Relaxed structures from a DFT study of H on P's site in InAlP2 (P-4m2)

They can include metastable forms and reference structures, such as a clean host or a free molecule. Learned potentials proposed many of the starting structures, and made any amorphous part.

A periodic cell (Al12HIn12P23, charge +2), relaxed in r2SCAN:
48
Lattice="-4.0164 -8.0328 -5.6938 4.0164 -8.0328 5.6938 -8.0328 4.0164 5.6938" pbc="T T T"
Al -6.043 -6.068 -2.964
P -2.072 -12.043 -1.589
P -5.996 -8.021 -1.601
P -5.977 -4.075 -1.627
P -2 -8.051 -1.531
P -1.991 -4.011 -1.541
In -7.994 -8.019 -0.027
In -4.04 -8.015 0.006
In -7.963 -4.073 -0.031
In -4.029 -4.042 0.005
P -4.021 -10.034 1.534
P -7.992 -6.034 1.549
P -7.911 -2.028 1.492
P -3.982 -2.016 1.527
H -0.779 -14.216 1.566
P -0.004 -10.072 1.6
P -4.006 -6.03 1.556
P 0 -6.011 1.555
P 0.012 -1.959 1.587
Al -6.022 -10.033 2.819
Al -9.99 -6.002 2.813
Al -2.007 -6.03 2.85
Al -2.047 -10.061 2.858
Al -5.998 -6.012 2.851
Al -5.945 -2.007 2.858
Al -2.016 -2.015 2.859
Al -9.521 -2.021 3.142
P -5.982 -8.05 4.147
P -2.018 -8.046 4.12
P 1.949 -8.018 4.115
P -6.01 -4.015 4.148
P -2.019 -4.022 4.125
P -5.999 0.01 4.141
P -5.997 -12.003 4.167
In -8.059 -7.752 5.474
In -3.981 -7.996 5.713
In -0.049 -8.032 5.701
In -7.987 -4.017 5.727
In -4.004 -4.004 5.693
In -0.048 -4.007 5.697
In -7.979 0.025 5.717
P -0.046 -6.014 7.225
P -3.999 -1.988 7.227
P -4.001 -6.003 7.253
Al -5.983 -6.035 8.527
Al -6.003 -2.002 8.498
Al -2.013 -6.013 8.562
In -4.064 -4.174 11.253

A periodic cell (Al24HIn24P47, charge +2), relaxed in r2SCAN:
96
Lattice="0 8.0328 11.3876 8.0328 -12.0491 0 8.0328 12.0491 0" pbc="T T T"
In 11.988 -0.003 0.007
In 11.994 4.015 0.02
In 4.066 4.062 0.004
P 4.038 -2.019 1.548
P 8.045 -2.021 1.548
P 12.05 -2.006 1.546
P 4.117 2.011 1.509
P 8.058 2.008 1.534
P 12 2 1.535
P 4.045 6.041 1.548
P 8.045 6.04 1.548
P 12.048 6.025 1.545
P 8.045 -6.056 1.577
H 15.288 1.87 1.598
P 8.039 10.082 1.59
Al 14.033 1.965 2.732
Al 6.003 -6.044 2.849
Al 10.09 -6.018 2.834
Al 6.041 -2.02 2.846
Al 10.048 -2.014 2.847
Al 10.045 6.028 2.85
Al 10.085 10.038 2.841
Al 6.101 2.01 2.859
Al 10.03 2.005 2.855
Al 6.045 6.035 2.85
Al 6 10.047 2.863
Al 2.512 2.015 3.163
P 6.03 -4.031 4.13
P 10.045 -4.027 4.136
P 6.037 -0.005 4.136
P 10.049 -0.007 4.14
P 14.073 0.019 4.113
P 6.04 4.023 4.141
P 10.049 4.016 4.138
P 14.1 3.964 4.07
P 6.03 8.038 4.139
P 10.041 8.042 4.135
P 2.003 -0.005 4.158
P 2.013 4.039 4.166
In 12.084 3.996 5.643
In 8.033 -4.027 5.677
In 4.059 -0.007 5.718
In 8.047 0.001 5.688
In 12.061 0.017 5.677
In 4.064 4.048 5.731
In 8.053 4.019 5.697
In 16.035 4.006 5.705
In 4.022 8.043 5.684
In 8.035 8.036 5.69
In 12.052 8.018 5.677
In 8.002 12.07 5.713
P 8.037 -6.021 7.237
P 8.037 -2.017 7.225
P 4.014 2.015 7.241
P 8.044 2.001 7.243
P 12.06 2.019 7.231
P 8.037 6.026 7.234
P 12.057 6.002 7.213
P 8.03 10.045 7.23
P 12.04 10.027 7.231
P 4.022 10.05 7.227
P 4.018 6.056 7.262
P 8.035 14.069 7.251
Al 6.028 -2.008 8.491
Al 10.041 -2.011 8.499
Al 6.027 2.031 8.517
Al 10.058 2.028 8.518
Al 2.001 6.023 8.543
Al 6.042 6.026 8.541
Al 10.045 6.013 8.519
Al 14.05 6.006 8.511
Al 6.025 10.046 8.529
Al 10.028 10.044 8.532
Al 6.023 14.068 8.538
Al 10.039 14.07 8.543
P 5.951 -0.013 9.808
P 10.097 -0.02 9.824
P 2.014 4.027 9.842
P 6.033 4.013 9.835
P 10.056 4.012 9.834
P 14.067 4.026 9.835
P 6.037 8.038 9.823
P 10.029 8.024 9.807
P 13.986 8.048 9.805
P 6.038 12.055 9.822
P 10.033 12.056 9.819
P 2.02 8.066 9.861
In 8.009 0.293 11.147
In 16.002 7.841 11.239
In 4.026 4.009 11.381
In 8.046 4.026 11.375
In 12.062 4.031 11.38
In 4.058 7.992 11.386
In 8.039 8.026 11.381
In 8.037 12.061 11.385
In 8.037 16.074 11.385

A periodic cell (Al24HIn24P47), relaxed in r2SCAN:
96
Lattice="0 8.0328 11.3876 8.0328 -12.0491 0 8.0328 12.0491 0" pbc="T T T"
In 7.99 -11.546 0.015
In 7.989 -8.551 0.012
In 8.047 -4.179 0.043
In 4.031 -4.005 0.011
In 12.057 -4.022 0.013
In 3.982 0.02 0.023
In 8.027 -0.031 0.03
In 3.979 4 0.016
In 8.023 4.045 0.009
In 8.045 8.203 0.03
P 8.046 -6.312 1.496
P 8.044 -2.087 1.546
P 12.012 2.01 1.53
P 12.056 6.017 1.549
P 8.037 6.1 1.524
P 8.048 10.322 1.501
P 4.022 -2 1.563
P 12.058 -2.001 1.556
P 3.936 2.012 1.604
P 7.997 2.013 1.562
P 4.017 6.016 1.559
H 0.491 2.03 2.555
Al 6.057 -6.06 2.803
Al 10.028 -6.072 2.841
Al 6.035 6.041 2.84
Al 10.037 6.041 2.834
Al 6.059 10.074 2.808
Al 10.031 10.085 2.84
Al 6.034 -2.025 2.851
Al 10.046 -2.026 2.851
Al 5.979 2.014 2.863
Al 9.999 2.012 2.856
Al 2.021 2.016 3.077
Al 13.779 2.012 3.057
P 6.045 -4.055 4.12
P 10.034 -4.046 4.125
P 6.046 -0.007 4.146
P 10.051 -0.003 4.137
P 10.05 4.027 4.138
P 6.047 8.062 4.117
P 10.026 8.052 4.117
P 2.073 -0.041 4.24
P 6.041 4.035 4.153
P 14.1 4.026 4.178
P 6.068 12.045 4.173
P 2.083 4.068 4.256
In 8.038 -4.017 5.695
In 8.046 -0.007 5.704
In 12.043 0.003 5.715
In 0.049 4.016 5.747
In 8.044 4.018 5.706
In 12.039 4.011 5.717
In 4.029 8.026 5.666
In 8.037 8.037 5.696
In 12.046 8.024 5.658
In 8.083 12.054 5.745
In 4.077 -0.011 5.751
In 4.082 4.05 5.776
P 8.032 -2.016 7.247
P 8.043 2.006 7.248
P 12.051 6.028 7.244
P 4.037 10.027 7.226
P 12.035 10.008 7.237
P 8.035 -6.012 7.263
P 4.04 2.009 7.282
P 12.047 2.004 7.269
P 8.033 6.031 7.252
P 4.036 6.068 7.289
P 8.025 10.032 7.264
P 8.035 14.057 7.286
Al 5.992 -2.022 8.524
Al 10.066 -2.012 8.529
Al 6.047 2.004 8.568
Al 10.03 1.986 8.573
Al 6.041 6.036 8.583
Al 10.036 6.012 8.554
Al 14.061 6.033 8.554
Al 2.005 6.057 8.575
Al 6.022 10.036 8.563
Al 10.035 10.03 8.552
Al 6.023 14.064 8.58
Al 10.051 14.068 8.573
P 6.032 -0.02 9.815
P 14.063 8.038 9.827
P 10.036 12.043 9.846
P 10.009 -0.031 9.851
P 2.015 4.04 9.856
P 6.048 4.009 9.863
P 10.041 4 9.857
P 14.069 4.036 9.857
P 6.017 8.042 9.876
P 10.031 8.022 9.852
P 1.978 8.066 9.864
P 6.005 12.046 9.857
In 12.065 8.013 11.366
In 12.069 12.069 11.359

A periodic cell (Al24HIn24P47), relaxed in r2SCAN with forces of up to 0.16 eV/Å left:
96
Lattice="0 8.0328 11.3876 8.0328 -12.0491 0 8.0328 12.0491 0" pbc="T T T"
In 7.953 -11.539 0.025
In 7.952 -8.55 0.022
In 8.042 -4.177 0.035
In 4.027 -4 0.003
In 12.056 -4.021 0.006
In 3.993 0.016 0.008
In 8.024 -0.033 0.02
In 3.99 4.004 0.005
In 8.02 4.055 -0.001
In 8.039 8.21 0.023
P 8.037 -6.307 1.491
P 8.038 -2.086 1.539
P 12.05 -1.999 1.548
P 8.018 2.017 1.544
P 11.967 2.012 1.493
P 12.049 6.02 1.538
P 8.033 6.106 1.519
P 8.038 10.324 1.499
P 4.018 -1.996 1.557
P 4.049 2.011 1.576
P 4.015 6.017 1.551
H 0.772 2.025 2.23
Al 6.046 -6.057 2.795
Al 10.025 -6.074 2.83
Al 6.031 -2.023 2.846
Al 10.04 -2.026 2.844
Al 9.991 2.011 2.849
Al 6.032 6.045 2.834
Al 10.032 6.044 2.826
Al 6.049 10.08 2.802
Al 10.028 10.097 2.835
Al 6.035 2.015 2.864
Al 2.156 2.017 3.018
Al 13.683 2.016 3.042
P 6.04 -4.054 4.114
P 10.03 -4.047 4.117
P 6.051 -0.008 4.146
P 10.047 -0.004 4.134
P 6.042 4.04 4.15
P 10.043 4.026 4.129
P 6.038 8.067 4.112
P 10.022 8.057 4.106
P 2.077 -0.021 4.223
P 14.089 0.013 4.155
P 14.086 4.018 4.158
P 2.083 4.057 4.231
In 12.04 8.029 5.649
In 8.035 -4.015 5.688
In 4.072 -0.005 5.745
In 8.046 -0.011 5.709
In 12.036 0.002 5.715
In 0.05 4.012 5.723
In 8.042 4.016 5.705
In 12.028 4.012 5.711
In 4.021 8.028 5.663
In 8.033 8.04 5.684
In 8.084 12.075 5.722
In 4.072 4.057 5.764
P 8.033 -6.016 7.247
P 8.029 -2.019 7.248
P 8.03 6.033 7.24
P 12.044 6.031 7.233
P 4.027 10.028 7.226
P 8.021 10.044 7.238
P 12.031 10.011 7.228
P 4.033 2.018 7.27
P 8.042 2.005 7.25
P 12.039 2.006 7.267
P 4.028 6.071 7.287
P 8.03 14.068 7.271
Al 5.984 -2.023 8.518
Al 10.057 -2.014 8.539
Al 10.029 6.013 8.544
Al 14.056 6.03 8.537
Al 6.022 10.041 8.547
Al 10.027 10.036 8.534
Al 6.038 2.01 8.557
Al 10.025 1.979 8.582
Al 6.039 6.037 8.571
Al 1.996 6.066 8.575
Al 6.021 14.069 8.567
Al 10.045 14.078 8.559
P 6.016 -0.014 9.798
P 2.01 4.045 9.85
P 14.066 4.039 9.847
P 10.021 8.025 9.835
P 14.049 8.03 9.809
P 6.007 12.051 9.839
P 10.024 12.051 9.826
P 9.995 -0.04 9.87
P 6.045 4.013 9.854
P 10.039 4.002 9.852
P 6.021 8.044 9.857
P 1.961 8.071 9.882
In 12.053 8.004 11.345
In 12.053 12.083 11.338

A periodic cell (Al12HIn12P23), relaxed in r2SCAN with forces of up to 0.48 eV/Å left:
48
Lattice="-4.0164 -8.0328 -5.6938 4.0164 -8.0328 5.6938 -8.0328 4.0164 5.6938" pbc="T T T"
H -3.125 -5.987 -3.579
Al -2.044 -10.013 -2.879
Al -6.444 -6.046 -2.682
P -2.066 -12.065 -1.663
P -6.028 -8.048 -1.576
P -6.047 -4.042 -1.572
P -1.97 -8.071 -1.514
P -1.973 -3.997 -1.488
In -0.135 -15.611 -0.024
In -0.122 -12.569 -0.012
In 0.017 -8.192 0.033
In -3.998 -8.031 -0.013
In -4.018 -4.064 0.005
In -8.093 -4.033 0.005
In 0.022 -3.899 0.041
P -0.033 -10.332 1.476
P -4.043 -10.073 1.494
P -8.051 -6.041 1.544
P -0.05 -6.048 1.464
P -7.966 -2.022 1.539
P -4.026 -2.026 1.526
P -0.013 -1.765 1.485
P -4.063 -6.06 1.562
Al -6.029 -10.066 2.815
Al -2.027 -10.095 2.769
Al 1.951 -10.111 2.809
Al -2.021 -6.051 2.802
Al 1.925 -6.05 2.771
Al -2.003 -2.006 2.777
Al -6.071 -6.077 2.876
Al -6.005 -2.035 2.851
Al -9.863 -2.008 2.974
P 1.927 -8.067 4.038
P -6.085 -12.036 4.146
P -2.047 -8.081 4.068
P -6.034 -4.053 4.136
P -2.03 -4.023 4.071
P -6.032 -0.008 4.131
P -6.09 -8.106 4.156
In -0.042 -8.09 5.621
In -0.016 -4.013 5.604
In -4.043 -8.07 5.652
In -4.016 -4.041 5.663
In -4.044 -0.021 5.704
P -4.071 -6.058 7.206
P -0.141 -6.04 7.163
P -4.038 -2.041 7.22
Al -2.114 -6.024 8.551

A periodic cell (Al24HIn24P47), relaxed in r2SCAN with forces of up to 0.11 eV/Å left:
96
Lattice="0 8.0328 11.3876 8.0328 -12.0491 0 8.0328 12.0491 0" pbc="T T T"
In 7.933 -11.546 0.028
In 7.94 -8.551 0.035
In 8.04 -4.177 0.035
In 4.024 -3.998 0.003
In 12.054 -4.019 0.006
In 3.997 0.017 0.008
In 8.025 -0.032 0.019
In 3.997 4.008 0.004
In 8.022 4.056 -0.001
In 8.036 8.209 0.023
P 8.034 -6.306 1.494
P 8.037 -2.085 1.538
P 12.047 -1.997 1.547
P 8.031 2.017 1.542
P 11.966 2.014 1.488
P 12.048 6.023 1.538
P 8.031 6.107 1.519
P 8.032 10.323 1.499
P 4.018 -1.994 1.557
P 4.09 2.015 1.569
P 4.015 6.02 1.553
H 0.873 2.074 2.119
Al 6.044 -6.054 2.796
Al 10.024 -6.07 2.83
Al 6.03 -2.021 2.846
Al 10.037 -2.023 2.844
Al 9.998 2.013 2.848
Al 6.032 6.045 2.836
Al 10.031 6.046 2.826
Al 6.044 10.08 2.803
Al 10.025 10.102 2.83
Al 6.057 2.017 2.867
Al 2.194 2.035 2.992
Al 13.688 2.018 3.026
P 6.037 -4.051 4.115
P 10.029 -4.043 4.117
P 6.052 -0.007 4.148
P 10.046 -0.001 4.134
P 10.044 4.028 4.129
P 6.035 8.068 4.113
P 10.019 8.062 4.104
P 2.067 -0.003 4.202
P 14.085 0.017 4.15
P 6.045 4.041 4.153
P 14.086 4.017 4.154
P 2.084 4.06 4.227
In 12.037 8.031 5.649
In 8.033 -4.013 5.688
In 4.061 0.002 5.732
In 8.046 -0.012 5.712
In 12.035 0.002 5.715
In 0.05 4.013 5.719
In 8.045 4.018 5.709
In 12.028 4.011 5.711
In 4.018 8.03 5.665
In 8.032 8.042 5.683
In 8.081 12.082 5.715
In 4.07 4.061 5.763
P 8.035 -6.015 7.246
P 8.029 6.035 7.24
P 12.042 6.031 7.231
P 4.022 10.03 7.23
P 8.021 10.049 7.232
P 12.028 10.02 7.22
P 8.027 -2.019 7.25
P 4.03 2.02 7.267
P 8.042 2.005 7.252
P 12.035 2.005 7.27
P 4.026 6.073 7.289
P 8.028 14.071 7.269
Al 5.98 -2.019 8.517
Al 10.053 -2.015 8.545
Al 10.029 6.013 8.544
Al 14.054 6.028 8.532
Al 6.022 10.045 8.543
Al 10.027 10.04 8.529
Al 6.035 2.011 8.556
Al 10.021 1.974 8.589
Al 6.038 6.039 8.571
Al 1.994 6.071 8.579
Al 6.02 14.071 8.565
Al 10.043 14.081 8.556
P 6.012 -0.011 9.797
P 2.007 4.047 9.85
P 14.063 4.039 9.847
P 10.019 8.028 9.831
P 14.04 8.029 9.8
P 6.011 12.055 9.837
P 10.023 12.054 9.822
P 9.989 -0.045 9.883
P 6.043 4.014 9.853
P 10.037 4.001 9.852
P 6.023 8.047 9.854
P 1.954 8.074 9.893
In 12.049 8.005 11.343
In 12.05 12.086 11.336

A periodic cell (Al12HIn12P23, charge -2), relaxed in r2SCAN:
48
Lattice="-4.0164 -8.0328 -5.6938 4.0164 -8.0328 5.6938 -8.0328 4.0164 5.6938" pbc="T T T"
H -2.941 -6.149 -3.832
Al -6.097 -6.282 -3.019
Al -2.055 -9.991 -2.905
P -2.046 -12.005 -1.658
P -5.995 -4.187 -1.698
P -1.941 -4.017 -1.563
P -6.084 -8.13 -1.5
P -1.945 -8.054 -1.514
In -8.041 -4.053 -0.13
In -4.013 -4.045 -0.09
In -4.016 -8.061 -0.028
In 0.025 -3.869 0.044
In -8.051 -8.059 0.072
In -0.461 -15.178 0.561
P 0.024 -10.264 1.476
P -4.021 -10.092 1.508
P -8.028 -5.993 1.543
P -4.008 -6.028 1.495
P -0.004 -6.018 1.49
P -7.847 -2.05 1.5
P -3.954 -2.04 1.507
P -0.002 -1.739 1.473
Al -1.986 -10.162 2.767
Al -2 -6.081 2.799
Al -5.998 -6.009 2.811
Al -5.92 -1.991 2.847
Al -1.941 -2.043 2.817
Al -5.993 -10.103 2.888
Al 1.979 -10.028 2.855
Al 1.958 -6.047 2.858
Al -9.759 -2.043 2.902
P -2.035 -8.12 4.061
P -5.954 -8.014 4.054
P -2.01 -4.073 4.099
P -5.997 -4.013 4.139
P -6.007 0.03 4.15
P 2.015 -8.018 4.165
P -6.196 -11.998 4.289
In -8.006 -8.426 5.539
In -0.033 -8.053 5.635
In 0.017 -4.067 5.648
In -4.009 -8.041 5.681
In -7.991 -4.131 5.74
In -3.991 -4.022 5.707
P -0.156 -6.057 7.222
P -4.042 -6.032 7.256
P -4.022 -2.038 7.301
Al -2.073 -5.92 8.62

A periodic cell (Al24HIn24P47, charge -2), relaxed in r2SCAN with forces of up to 0.15 eV/Å left:
96
Lattice="0 8.0328 11.3876 8.0328 -12.0491 0 8.0328 12.0491 0" pbc="T T T"
In 8.044 -4.105 0.022
In 4.014 -3.992 0.015
In 12.064 -3.985 0.012
In 8.011 -0.014 0.011
In 8.038 4.067 0.003
In 8.047 8.236 0.07
In 15.624 0.905 0.624
P 8.057 -6.208 1.464
P 4.133 2.01 1.541
P 8.039 2.025 1.537
P 11.936 2.007 1.533
P 4.027 6.036 1.546
P 12.06 6.023 1.544
P 8.04 6.105 1.533
P 8.037 10.32 1.543
P 4.011 -1.983 1.565
P 8.037 -2.041 1.55
P 12.062 -1.98 1.565
H 0.993 1.837 1.97
Al 14.006 1.769 2.701
Al 6.074 -6.099 2.796
Al 10.026 -6.049 2.812
Al 6.038 6.032 2.843
Al 10.044 6.041 2.838
Al 10.009 10.086 2.845
Al 6.025 -2.021 2.85
Al 10.048 -2.006 2.854
Al 2.229 1.975 2.941
Al 6.076 2.012 2.859
Al 10.003 2.018 2.862
Al 6.07 10.055 2.857
P 14.122 3.884 4.011
P 6.044 -4.065 4.108
P 10.032 -4.032 4.128
P 10.06 4.037 4.146
P 6.028 8.03 4.14
P 10.044 8.052 4.128
P 14.001 -0.055 4.234
P 2.066 -0.013 4.231
P 6.041 -0.006 4.158
P 10.038 0.002 4.165
P 2.046 4.027 4.157
P 6.038 4.031 4.154
In 12.14 4.024 5.624
In 8.028 -8.022 5.669
In 8.028 -4.001 5.703
In 8.038 -0.007 5.728
In 8.052 4.038 5.698
In 4.027 4.085 5.727
In 4.015 8.032 5.689
In 8.04 8.042 5.688
In 12.062 8.023 5.67
In 8.03 12.077 5.705
In 4.06 -0.005 5.762
In 12.016 -0.013 5.776
P 8.029 -6.014 7.248
P 8.039 2.033 7.244
P 4.006 2.057 7.241
P 12.076 2.062 7.233
P 12.091 6.026 7.237
P 8.02 10.05 7.244
P 8.028 -2.01 7.274
P 8.032 6.041 7.252
P 3.988 6.073 7.303
P 3.991 10.005 7.279
P 12.046 10.009 7.252
P 8.036 14.09 7.256
Al 6.01 2.048 8.531
Al 10.067 2.049 8.525
Al 10.056 6.034 8.525
Al 10.027 10.051 8.538
Al 10.036 -2.055 8.616
Al 5.998 -2.011 8.575
Al 6.021 6.056 8.56
Al 14.078 6.103 8.598
Al 1.965 6.151 8.641
Al 6.013 10.048 8.551
Al 6.034 14.102 8.562
Al 10.037 14.108 8.561
P 10.089 0.047 9.762
P 6.009 0.053 9.772
P 10.049 4.04 9.844
P 10.006 8.034 9.821
P 6.032 12.073 9.835
P 10.04 12.072 9.827
P 6.033 4.041 9.85
P 1.996 4.072 9.86
P 14.086 4.067 9.864
P 5.994 8.051 9.863
P 14.118 8.088 9.925
P 1.772 8.099 10.017
In 8.069 -0.371 11.302
In 12.032 8.044 11.349
In 3.908 8.043 11.352
In 12.073 12.049 11.367
In 4.003 12.06 11.379

A periodic cell (Al24HIn24P47, charge -1, atomic moments summing to 0.4 μB), relaxed in r2SCAN:
96
Lattice="0 8.0328 11.3876 8.0328 -12.0491 0 8.0328 12.0491 0" pbc="T T T"
In 8.047 -11.608 0.004
In 4.04 -4.023 0.017
In 12.063 -4.022 0.021
In 4.001 0.011 0.016
In 8.04 -0.038 0.031
In 3.95 3.997 0.001
In 8.013 4.032 0.011
In 8.054 8.183 0.03
In 8.058 -4.208 0.059
In 7.874 -8.678 0.193
P 8.046 -6.324 1.532
P 8.053 -2.098 1.548
P 8.046 6.087 1.532
P 8.067 10.29 1.507
P 4.035 -2.006 1.562
P 12.068 -1.998 1.555
P 3.999 2.006 1.591
P 8.014 2.002 1.563
P 12.003 2.014 1.553
P 4.024 6.008 1.563
P 12.066 6.003 1.552
H 0.578 2.024 2.462
Al 14.088 2.116 2.723
Al 6.058 -6.068 2.845
Al 6.04 6.042 2.846
Al 10.05 6.026 2.843
Al 6.07 10.11 2.823
Al 10.049 10.077 2.849
Al 10.036 -6.082 2.855
Al 6.045 -2.025 2.859
Al 10.058 -2.029 2.856
Al 6.014 2.009 2.864
Al 10.019 2.004 2.851
Al 2.088 1.998 3.034
P 6.043 -4.044 4.136
P 10.045 -4.05 4.136
P 10.062 -0.009 4.144
P 14.118 0.092 4.075
P 10.055 4.016 4.15
P 10.034 8.042 4.126
P 6.046 8.072 4.118
P 2.088 -0.042 4.239
P 6.06 -0.009 4.156
P 2.089 4.042 4.25
P 6.055 4.029 4.155
P 14.067 4.011 4.175
In 8.044 -4.02 5.705
In 8.066 -0.018 5.716
In 12.113 0.024 5.657
In 0.021 4.012 5.71
In 8.057 4.004 5.716
In 12.056 3.991 5.726
In 4.036 8.037 5.685
In 8.037 8.033 5.698
In 12.049 8.015 5.681
In 8.048 12.06 5.69
In 4.085 -0.026 5.759
In 4.089 4.029 5.768
P 8.022 10.043 7.244
P 4.038 10.057 7.219
P 8.043 -6.029 7.26
P 8.038 -2.023 7.262
P 4.05 1.995 7.29
P 8.049 1.994 7.265
P 12.041 1.981 7.281
P 4.056 6.049 7.278
P 8.044 6.023 7.257
P 12.05 6.018 7.259
P 12.043 10 7.258
P 8.034 14.053 7.263
Al 10.072 -1.992 8.55
Al 10.026 10.03 8.547
Al 6.003 -2.032 8.552
Al 10.032 1.943 8.606
Al 6.055 1.977 8.59
Al 2.024 6.038 8.556
Al 6.052 6.022 8.583
Al 10.044 6.005 8.565
Al 14.065 6.025 8.558
Al 6.022 10.036 8.553
Al 6.026 14.053 8.569
Al 10.043 14.06 8.558
P 6.035 -0.039 9.848
P 2.024 8.044 9.826
P 14.076 8.019 9.843
P 10.017 12.046 9.836
P 9.925 -0.052 9.922
P 2.026 4.028 9.851
P 6.062 3.997 9.869
P 10.046 3.985 9.862
P 14.075 4.021 9.859
P 6.035 8.034 9.867
P 10.037 8.021 9.851
P 5.996 12.041 9.858
In 12.068 8.047 11.383
In 12.044 12.032 11.363

A periodic cell (Al24HIn24P47, charge -1, atomic moments summing to 0.4 μB), relaxed in r2SCAN:
96
Lattice="0 8.0328 11.3876 8.0328 -12.0491 0 8.0328 12.0491 0" pbc="T T T"
In 7.99 -8.521 0.003
In 8.052 -4.171 0.037
In 4.026 -4.01 0.015
In 12.059 -4.008 0.012
In 3.987 0.012 0.001
In 8.03 -0.033 0.022
In 4.007 4.011 0.002
In 8.031 4.057 0.007
In 8.044 8.216 0.035
In 7.906 -11.455 0.125
P 8.049 -6.294 1.499
P 8.043 -2.083 1.543
P 8.043 2.015 1.539
P 11.983 2.006 1.537
P 12.061 6.014 1.548
P 8.038 6.11 1.528
P 8.04 10.328 1.514
P 4.023 -1.997 1.562
P 12.059 -1.994 1.553
P 4.096 2.011 1.569
P 4.027 6.022 1.553
H 0.835 2.021 2.147
Al 14.037 1.952 2.74
Al 6.058 -6.089 2.824
Al 10.037 -6.077 2.838
Al 10.048 -2.019 2.849
Al 6.039 6.039 2.845
Al 10.042 6.04 2.835
Al 6.055 10.09 2.835
Al 10.031 10.106 2.842
Al 6.037 -2.026 2.851
Al 6.07 2.011 2.861
Al 10.02 2.009 2.853
Al 2.179 2.019 2.975
P 6.042 -4.057 4.117
P 10.036 -4.043 4.122
P 10.05 -0.006 4.149
P 10.055 4.028 4.139
P 14.089 3.951 4.104
P 6.043 8.058 4.119
P 10.03 8.061 4.11
P 2.078 -0.003 4.222
P 6.054 -0.01 4.153
P 14.063 0.017 4.154
P 2.087 4.042 4.226
P 6.053 4.03 4.154
In 8.037 -4.014 5.696
In 4.073 -0.007 5.749
In 8.053 -0.011 5.715
In 12.061 0.006 5.71
In 0.014 4.019 5.689
In 8.059 4.021 5.705
In 12.084 4.01 5.674
In 4.027 8.028 5.671
In 8.039 8.036 5.688
In 12.047 8.018 5.659
In 8.048 12.068 5.698
In 4.078 4.062 5.763
P 8.033 -6.021 7.25
P 12.052 6.022 7.237
P 4.022 10.024 7.234
P 8.024 10.043 7.238
P 12.035 10.007 7.234
P 8.037 -2.018 7.26
P 4.033 2.024 7.269
P 8.044 2.011 7.252
P 12.054 2.021 7.255
P 8.037 6.032 7.251
P 4.03 6.071 7.298
P 8.039 14.07 7.257
Al 5.99 -2.023 8.532
Al 10.042 6.018 8.546
Al 14.056 6.043 8.55
Al 6.021 10.043 8.543
Al 10.027 10.041 8.536
Al 10.066 -2.022 8.558
Al 6.037 2.007 8.56
Al 10.047 1.993 8.561
Al 6.043 6.037 8.577
Al 1.993 6.077 8.588
Al 6.032 14.071 8.556
Al 10.042 14.079 8.558
P 6.01 -0.009 9.808
P 10.032 -0.015 9.843
P 10.046 4.005 9.849
P 10.017 8.03 9.83
P 14.047 8.04 9.835
P 6.025 12.055 9.839
P 10.03 12.055 9.83
P 2.012 4.046 9.854
P 6.047 4.01 9.861
P 14.074 4.038 9.852
P 6.024 8.046 9.859
P 1.93 8.07 9.91
In 12.035 8.039 11.366
In 12.05 12.043 11.369

A periodic cell (Al24HIn24P47, charge -1, atomic moments summing to 0.4 μB), relaxed in r2SCAN with forces of up to 0.14 eV/Å left:
96
Lattice="0 8.0328 11.3876 8.0328 -12.0491 0 8.0328 12.0491 0" pbc="T T T"
In 8.043 -4.133 0.03
In 4.017 -4.003 0.021
In 12.056 -4.004 0.014
In 8.02 -0.025 0.019
In 4.015 4.015 0.01
In 8.031 4.059 0.009
In 8.037 8.21 0.051
In 7.767 -11.366 0.333
P 8.047 -6.24 1.5
P 8.037 -2.064 1.55
P 8.059 2.018 1.541
P 11.971 2 1.524
P 12.055 6.015 1.548
P 8.033 6.102 1.538
P 8.028 10.305 1.54
P 4.018 -1.993 1.568
P 12.053 -1.992 1.557
P 4.156 2.009 1.563
P 4.027 6.027 1.556
H 1.01 1.965 1.956
Al 14.027 1.86 2.697
Al 6.054 -6.094 2.819
Al 10.038 -6.067 2.836
Al 10.039 6.041 2.839
Al 10.023 10.099 2.849
Al 6.03 -2.026 2.857
Al 10.044 -2.018 2.852
Al 2.236 2.006 2.944
Al 6.101 2.011 2.874
Al 10.024 2.009 2.863
Al 6.035 6.033 2.855
Al 6.047 10.064 2.851
P 14.114 3.905 4.047
P 6.037 -4.064 4.118
P 10.031 -4.04 4.128
P 10.058 4.03 4.142
P 6.027 8.042 4.14
P 10.03 8.057 4.12
P 2.07 0.003 4.216
P 6.053 -0.011 4.161
P 10.046 -0.007 4.155
P 14.045 -0.014 4.179
P 2.072 4.029 4.198
P 6.048 4.031 4.169
In 12.11 4.001 5.645
In 8.029 -4.01 5.7
In 8.05 -0.012 5.724
In 12.042 -0.004 5.733
In 0.008 4.019 5.681
In 8.06 4.024 5.709
In 4.011 8.028 5.691
In 8.034 8.035 5.693
In 12.048 8.019 5.665
In 8.044 12.07 5.703
In 4.066 -0.002 5.75
In 4.054 4.073 5.761
P 12.066 6.012 7.227
P 8.016 10.045 7.242
P 12.032 10.01 7.237
P 8.027 -6.019 7.251
P 8.03 -2.018 7.269
P 4.018 2.035 7.264
P 8.042 2.014 7.254
P 12.058 2.03 7.251
P 8.029 6.032 7.255
P 3.993 6.076 7.32
P 4 10.019 7.261
P 8.034 14.077 7.257
Al 5.986 -2.025 8.542
Al 6.025 2.027 8.548
Al 10.044 6.015 8.533
Al 10.021 10.044 8.537
Al 10.041 -2.036 8.594
Al 10.049 2.008 8.556
Al 6.026 6.043 8.574
Al 1.959 6.117 8.636
Al 14.058 6.056 8.563
Al 6.013 10.044 8.55
Al 6.03 14.08 8.56
Al 10.035 14.093 8.562
P 5.99 0.01 9.787
P 10.048 0 9.837
P 10.043 4.014 9.849
P 10.004 8.025 9.82
P 6.026 12.061 9.84
P 10.028 12.062 9.829
P 6.035 4.021 9.86
P 14.073 4.045 9.858
P 2 4.059 9.864
P 6.008 8.046 9.863
P 14.06 8.051 9.861
P 1.832 8.104 10.005
In 7.99 -0.37 11.355
In 3.959 8.046 11.385
In 12.021 8.031 11.351
In 12.047 12.047 11.368
